## K2In2AsP (P-1)
DFT-PBEsol results
remark: doubtful: it relaxed to a cell whose proportions differ from the given one's by over 8%
hole mass (harmonic mean over directions): 0.833 m_e
highest zone-centre vibration of the computed cell: 259.3 cm⁻¹
energy of mixing from KInP and KInAs in the C2/m structure: 1.103 meV/atom

## Be2AlGaSi2N6 (P1)
mBEEF results
hole mass (harmonic mean over directions): 0.853 m_e

## Sc3CuAg2Se6 (P-31m)
DFT-r2SCAN results
hole mass (harmonic mean over directions): 0.306 m_e
shear modulus (Hill average): 20.94 GPa
Young's modulus (Hill average): 57.26 GPa
Poisson's ratio (Hill average): 0.367
longitudinal speed of sound in a polycrystal: 4.134 km/s
transverse speed of sound in a polycrystal: 1.893 km/s

## YNbSe4 (I41/a)
vdW-DF results
hole mass (harmonic mean over directions): 0.890 m_e